{"compound": "amorphous In-Ga mixed oxide with a molar In-to-Ga ratio of 1:2", "system": "O atom (bonded to 1 In and 2 Ga; 3.26 Å from the defect) at an O vacancy (charge 0; the missing O was bonded to 2 In and 1 Ga; nearest metals Ga at 1.6 Å, In at 1.7 Å, In at 2.7 Å, In at 2.9 Å and Ga at 3.4 Å)", "method": "r2SCAN meta-GGA", "remark": "not checked against measurements; a learned potential made the glass; with the core hole its sign may differ", "initial-state contribution to the O 1s binding energy shift from the average over O atoms in the defect-free film [eV]": -0.16, "initial-state O 1s core-level binding energy shift relative to the same atom in the defect-free structure [eV]": -0.08}
{"compound": "a-In–Ga–Zn–O with cation ratio In:Ga:Zn = 2:3:1", "system": "O atom (bonded to 3 Ga; 2.45 Å from the defect) at an O vacancy (charge 0; the missing O was bonded to 2 Ga and 1 Zn; nearest metals Ga at 0.9 Å, Ga at 2.0 Å, Zn at 2.2 Å, Zn at 2.9 Å and Ga at 3.2 Å)", "method": "r2SCAN meta-GGA", "remark": "not checked against measurements; a learned potential made the glass; includes a lasting rearrangement of the glass; with the core hole its sign may differ", "initial-state contribution to the O 1s binding energy shift from the average over O atoms in the defect-free film [eV]": 0.67, "initial-state O 1s core-level binding energy shift relative to the same atom in the defect-free structure [eV]": -0.07}
{"compound": "amorphous Ga-Zn mixed oxide with a molar Ga-to-Zn ratio of 2:1", "system": "O atom (bonded to 2 Ga and 1 Zn; 3.86 Å from the defect) at an O vacancy (charge +2; the missing O was bonded to 2 Ga and 1 Zn; nearest metals Ga at 2.1 Å, Zn at 2.1 Å, Ga at 2.5 Å, Zn at 2.8 Å and Ga at 3.1 Å)", "method": "r2SCAN meta-GGA", "remark": "not checked against measurements; a learned potential made the glass; includes a lasting rearrangement of the glass; without the cell's charged background, about 0.2 eV higher per unit of positive charge; with the core hole its sign may differ", "initial-state contribution to the O 1s binding energy shift from the average over O atoms in the defect-free film [eV]": -0.78, "initial-state O 1s core-level binding energy shift relative to the same atom in the defect-free structure [eV]": -0.41}
{"compound": "Ga2O3 in the amorphous phase", "system": "O atom (bonded to 3 Ga; 3.68 Å from the defect) at interstitial H (charge -1; as a hydroxyl; nearest metals Ga at 2.5 Å, Ga at 2.6 Å, Ga at 2.9 Å, Ga at 3.2 Å and Ga at 3.2 Å)", "method": "r2SCAN meta-GGA", "remark": "not checked against measurements; a learned potential made the glass; it may ionize in a larger cell; metals trap two of the electrons; without the cell's charged background, about 0.2 eV higher per unit of positive charge; with the core hole its sign may differ", "initial-state contribution to the O 1s binding energy shift from the average over O atoms in the defect-free film [eV]": -0.21, "initial-state O 1s core-level binding energy shift relative to the same atom in the defect-free structure [eV]": -0.10}
{"compound": "a-In–Ga–Zn–O with cation ratio In:Ga:Zn = 1:2:1", "system": "O atom (bonded to 1 In, 1 Ga and 1 Zn; to 1 In and 2 Ga without the defect; 3.70 Å from the defect) at interstitial H (charge -1; as a hydroxyl; nearest metals Zn at 2.3 Å, Ga at 2.6 Å, In at 2.7 Å, In at 2.7 Å and In at 2.8 Å)", "method": "r2SCAN meta-GGA", "remark": "not checked against measurements; a learned potential made the glass; metals trap two of the electrons, and in HSE06 such forms are almost never as stable as charge +1; includes a lasting rearrangement of the glass; without the cell's charged background, about 0.2 eV higher per unit of positive charge; with the core hole its sign may differ", "initial-state contribution to the O 1s binding energy shift from the average over O atoms in the defect-free film [eV]": -0.74, "initial-state O 1s core-level binding energy shift relative to the same atom in the defect-free structure [eV]": -0.82}
{"compound": "amorphous In-Zn mixed oxide with a molar In-to-Zn ratio of 1:2", "system": "O atom (bonded to 1 In and 3 Zn; 3.28 Å from the defect) at interstitial H (charge -1; as a hydroxyl; nearest metals Zn at 2.4 Å, Zn at 2.4 Å, Zn at 2.4 Å, Zn at 2.4 Å and In at 2.5 Å)", "method": "r2SCAN meta-GGA", "remark": "not checked against measurements; a learned potential made the glass; it may ionize in a larger cell; metals trap two of the electrons, and in HSE06 such forms are almost never as stable as charge +1; without the cell's charged background, about 0.2 eV higher per unit of positive charge; with the core hole its sign may differ", "initial-state contribution to the O 1s binding energy shift from the average over O atoms in the defect-free film [eV]": -0.06, "initial-state O 1s core-level binding energy shift relative to the same atom in the defect-free structure [eV]": 0.01}
{"compound": "amorphous Ga-Zn oxide (Ga:Zn = 1:2)", "system": "O atom (bonded to 1 Ga and 3 Zn; 3.70 Å from the defect) at interstitial H (charge -1; as a hydroxyl; nearest metals Ga at 2.5 Å, Zn at 2.6 Å, Zn at 2.7 Å, Zn at 2.8 Å and Ga at 2.8 Å)", "method": "r2SCAN meta-GGA", "remark": "not checked against measurements; a learned potential made the glass; metals trap two of the electrons, and in HSE06 such forms are almost never as stable as charge +1; without the cell's charged background, about 0.2 eV higher per unit of positive charge; with the core hole its sign may differ", "initial-state contribution to the O 1s binding energy shift from the average over O atoms in the defect-free film [eV]": 0.03, "initial-state O 1s core-level binding energy shift relative to the same atom in the defect-free structure [eV]": -0.02}
{"compound": "a-In–Ga–Zn–O with cation ratio In:Ga:Zn = 2:1:3", "system": "O atom (bonded to 1 In, 1 Ga and 2 Zn; 3.94 Å from the defect) at an O vacancy holding two H (charge +2; as one H on metal and a hydroxyl; the missing O was bonded to 2 In and 2 Zn; nearest metals In at 2.1 Å, In at 2.2 Å, Zn at 2.6 Å, Zn at 3.1 Å and Zn at 3.2 Å)", "method": "r2SCAN meta-GGA", "remark": "not checked against measurements; a learned potential made the glass; without the cell's charged background, about 0.2 eV higher per unit of positive charge; with the core hole its sign may differ", "initial-state contribution to the O 1s binding energy shift from the average over O atoms in the defect-free film [eV]": 0.59, "initial-state O 1s core-level binding energy shift relative to the same atom in the defect-free structure [eV]": 0.01}
{"compound": "amorphous In-Ga mixed oxide with a molar In-to-Ga ratio of 1:1", "system": "O atom (bonded to 2 In and 1 Ga; 2.24 Å from the defect) at an O vacancy (charge +2; the missing O was bonded to 1 In and 2 Ga; nearest metals In at 2.2 Å, Ga at 2.4 Å, Ga at 2.8 Å, In at 2.9 Å and In at 3.4 Å)", "method": "r2SCAN meta-GGA", "remark": "not checked against measurements; a learned potential made the glass; includes a lasting rearrangement of the glass; without the cell's charged background, about 0.2 eV higher per unit of positive charge; with the core hole its sign may differ", "initial-state contribution to the O 1s binding energy shift from the average over O atoms in the defect-free film [eV]": -0.28, "initial-state O 1s core-level binding energy shift relative to the same atom in the defect-free structure [eV]": 0.24}
{"compound": "a-In–Ga–Zn–O with cation ratio In:Ga:Zn = 1:1:2", "system": "O atom (bonded to 2 Ga and 1 Zn; 3.52 Å from the defect) at an O vacancy (charge +2; the missing O was bonded to 2 Ga and 1 Zn; nearest metals Zn at 2.6 Å, Ga at 2.9 Å, Ga at 3.0 Å, Zn at 3.1 Å and Zn at 3.2 Å)", "method": "r2SCAN meta-GGA", "remark": "not checked against measurements; a learned potential made the glass; includes a lasting rearrangement of the glass; without the cell's charged background, about 0.2 eV higher per unit of positive charge; with the core hole its sign may differ", "initial-state contribution to the O 1s binding energy shift from the average over O atoms in the defect-free film [eV]": 0.02, "initial-state O 1s core-level binding energy shift relative to the same atom in the defect-free structure [eV]": 0.22}
{"compound": "a-In–Ga–Zn–O with cation ratio In:Ga:Zn = 1:4:1", "system": "O atom (bonded to 3 Ga; 1.90 Å from the defect) at interstitial H (charge -1; as a hydroxyl; nearest metals Ga at 2.4 Å, Ga at 2.5 Å, Ga at 2.6 Å, Ga at 3.0 Å and In at 3.1 Å)", "method": "r2SCAN meta-GGA", "remark": "not checked against measurements; a learned potential made the glass; metals trap two of the electrons, and in HSE06 such forms are almost never as stable as charge +1; without the cell's charged background, about 0.2 eV higher per unit of positive charge; with the core hole its sign may differ", "initial-state contribution to the O 1s binding energy shift from the average over O atoms in the defect-free film [eV]": 0.11, "initial-state O 1s core-level binding energy shift relative to the same atom in the defect-free structure [eV]": 0.03}
{"compound": "amorphous In-Ga-Zn oxide (In:Ga:Zn = 1:3:2)", "system": "O atom (bonded to 1 In, 1 Ga and 2 Zn; 3.62 Å from the defect) at interstitial H (charge -1; as H on metal; nearest metals Ga at 1.6 Å, Zn at 1.8 Å, Ga at 3.1 Å, In at 3.2 Å and Ga at 3.3 Å)", "method": "r2SCAN meta-GGA", "remark": "not checked against measurements; a learned potential made the glass; usually not the lowest form at this charge; without the cell's charged background, about 0.2 eV higher per unit of positive charge; with the core hole its sign may differ", "initial-state contribution to the O 1s binding energy shift from the average over O atoms in the defect-free film [eV]": -0.34, "initial-state O 1s core-level binding energy shift relative to the same atom in the defect-free structure [eV]": -0.29}